DFT results

According to HSE06 hybrid DFT, SnFBr [C2/m] (under 4 GPa pressure) has a theoretical direct band gap of 2.859 eV.

At the HSEsol+SOC level, Ru7Ir [P-6m2] shows a DOS within ~0.2 eV of E_F of 0.601 states/eV per atom.

At the MACE-MPA-0 (machine-learned potential) level, BaIrNiZn [R3m] shows a C44 of 8.08 GPa and a ν (Hill average) of 0.352.

According to HSE06 hybrid DFT, Na2RbPS4 [I-42m] has an average electron effective mass of 0.70 m_e.

At the HSE06 hybrid DFT level, Ba₄AsBiO [I4mm] shows a formation energy of -1.64 eV per atom.

At the DFT (PBEsol) level, AlB₂N₂P [I-4m2] (uniaxial strain ε = +1.5% along [110]) shows a lowest zone-center optical phonon frequency (negative if imaginary) of 275.7 1/cm, a lattice thermal conductivity at room temperature, averaged over x, y and z of 53.48 W/m-K, a κ_L (⊥ c, 300 K) of 59.77 W/m-K and a Tr(κ_L)/3 at room temperature with zero isotopic mass variance of 54.84 W/m-K.

At the DFT (PBEsol) level, KIrS₂ [R3m] shows an average electron effective mass of 0.42 m_e.

According to HSE06 hybrid DFT, YSbO₃ [R3m] has a theoretical direct band gap of 4.925 eV.